manganese rhodium arsenide Mn4Rh2As3 (space group Amm2) by r2SCAN meta-GGA => bulk modulus B 112 GPa
ScAl2CON (space group P63mc) by r2SCAN meta-GGA => bulk modulus B 193 GPa
copper molybdenum oxide Cu4Mo5O17 (space group P-1) by r2SCAN meta-GGA => bulk modulus B 86 GPa
wurtzite-stannite Cu2HgSiS4 by r²SCAN+rVV10 => bulk modulus B 84 GPa
Sc6Co5Ru (space group Immm) by r2SCAN meta-GGA => bulk modulus B 105 GPa
sodium zinc arsenide NaZnAs (space group P4/nmm) by r²SCAN+rVV10 => bulk modulus B 46 GPa
YAuAl (space group Pnma) by r2SCAN meta-GGA => bulk modulus B 101 GPa
titanium tantalum cobalt carbide Ti7Ta8CoC16 (space group P-1) by r2SCAN meta-GGA => bulk modulus B 293 GPa